Computed values

Q: What does r2SCAN meta-GGA give for Al₄Si₃ (P4̄m2, #115)?
A: The ρ_calc is 2.42 g cm⁻³, the E_hull (compound itself excluded from the hull) is 91 meV per atom, the atomisation energy per atom is 3.96 eV per atom and the density of states at the Fermi level is 0.27 per eV per atom.

Task: estimate the r2SCAN meta-GGA result for Ba₂MnAlN₃ (P1̄, #2).
Answer: ρ_calc 5.61 g cm⁻³, E_hull (compound itself excluded from the hull) 103 meV per atom and atomisation energy per atom 4.52 eV per atom

Q: What does r2SCAN+rVV10 give for MgC (R-3m)?
A: The ρ_calc is 1.93 g cm⁻³, the E_hull (compound itself excluded from the hull) is 49 meV per atom, the atomisation energy per atom is 4.71 eV per atom and the density of states at the Fermi level is 0.22 per eV per atom.

Q: What does r2SCAN meta-GGA give for BaInAlSi (I4/mmm, #139)?
A: The ρ_calc is 4.21 g cm⁻³, the E_hull (compound itself excluded from the hull) is 208 meV per atom, the atomisation energy per atom is 3.44 eV per atom and the density of states at the Fermi level is 0.48 per eV per atom.